First-principles data

the gas-phase dissociative electron attachment e⁻ + GeH3Ph → GeH2Ph + H⁻ by r2SCAN-D4//ωB97X-D3(BJ) (remark: not checked against measurements) -> thermochemical threshold energy at 0 K 2.69 eV
gas-phase dissociative ionization e⁻ + Ru(allyl)Cl(CO)2 → Ru(allyl)(CO)2 + Cl⁺ + 2 e⁻ by B2GP-PLYP-D3(BJ)//ωB97X-D3(BJ) (remark: not checked against measurements) -> thermochemical threshold energy at 0 K 16.05 eV
gas-phase dissociative electron attachment e⁻ + SiCl2(NEtMe) → SiCl2 + NEtMe⁻ by r2SCAN-D4//ωB97X-D3(BJ) (remark: not checked against measurements) -> thermochemical threshold energy at 0 K 1.81 eV
the gas-phase dissociative electron attachment e⁻ + AsH2(NEtMe) → AsH2⁻ + NEtMe by ωB97M-V//ωB97X-D3(BJ) (remark: not checked against measurements) -> thermochemical threshold energy at 0 K 1.01 eV
reaction SO2F2(g) + e⁻ → SOF2⁻(g) + O(g) by PBE0-D3(BJ)//ωB97X-D3(BJ) (remark: not checked against measurements) -> thermochemical threshold energy at 0 K 2.97 eV
gas-phase EI fragmentation pathway IrCl(PF3)2 + e⁻ → [IrCl(PF3)]⁺ + PF3 + 2e⁻ by ωB97M-V//ωB97X-D3(BJ) (remark: not checked against measurements) -> thermochemical threshold energy at 0 K 11.17 eV
gas-phase dissociative electron attachment e⁻ + GaMe2(OAc) → GaMe2 + OAc⁻ by B2GP-PLYP-D3(BJ)//ωB97X-D3(BJ) (remark: not checked against measurements) -> thermochemical threshold energy at 0 K 1.87 eV
dissociation of an isolated FeOCl2 molecule into FeOCl and Cl⁻ upon capture of a free electron by CCSD(T)//ωB97X-D3(BJ) (remark: not checked against measurements; some of this molecule's thresholds have a large triples correction; a ground state's spin is unsure) -> thermochemical threshold energy at 0 K -1.22 eV
the gas-phase dissociative ionization e⁻ + SbH2(NCO) → SbH2⁺ + NCO + 2 e⁻ by PBE0-D3(BJ)//ωB97X-D3(BJ) (remark: not checked against measurements) -> thermochemical threshold energy at 0 K 11.89 eV
the gas-phase ion-pair formation e⁻ + WCl3Br2 → WCl3Br⁺ + Br⁻ + e⁻ by B2GP-PLYP-D3(BJ)//ωB97X-D3(BJ) (remark: not checked against measurements) -> thermochemical threshold energy at 0 K 6.95 eV
the gas-phase dissociative electron attachment e⁻ + MoCl5(SH) → MoCl5⁻ + SH by r2SCAN-D4//ωB97X-D3(BJ) (remark: not checked against measurements) -> thermochemical threshold energy at 0 K -2.93 eV
gas-phase dissociative electron attachment e⁻ + Mo(MeCp)(CO) → Mo(CO) + MeCp⁻ by B2GP-PLYP-D3(BJ)//ωB97X-D3(BJ) (remark: not checked against measurements; a ground state's spin is unsure; spin-contaminated) -> thermochemical threshold energy at 0 K 2.90 eV
ion-pair dissociation of gaseous CaO into Ca⁺ and O⁻ by electron impact by ωB97M-V//ωB97X-D3(BJ) (remark: not checked against measurements) -> thermochemical threshold energy at 0 K 8.54 eV
reaction CF3CH2I(g) + e⁻ → CF3CHI⁺(g) + H(g) + 2e⁻, parent molecule: 1,1,1-trifluoro-2-iodoethane by B2GP-PLYP-D3(BJ)//ωB97X-D3(BJ) (remark: this method's mean absolute error is over its lab check's limit) -> thermochemical threshold energy at 0 K 13.00 eV
the gas-phase dissociative ionization e⁻ + SiHClBrI → SiHBrI⁺ + Cl + 2 e⁻ by ωB97M-V//ωB97X-D3(BJ) (remark: not checked against measurements) -> thermochemical threshold energy at 0 K 12.04 eV
gas-phase dissociative ionization e⁻ + InMe(PH3) → InMe⁺ + PH3 + 2 e⁻ by B2GP-PLYP-D3(BJ)//ωB97X-D3(BJ) (remark: not checked against measurements) -> thermochemical threshold energy at 0 K 7.50 eV